Computed values

A (110) film of CoNiAl2 (about 10 Å thick) was studied in DFT-LDA (remark: doubtful), where its work function equals 5.02 eV.

TaWO4 (010) in Cmmm, No. 65 (3.5 Å film) was studied in GGA-PBE, where its work function equals 5.09 eV.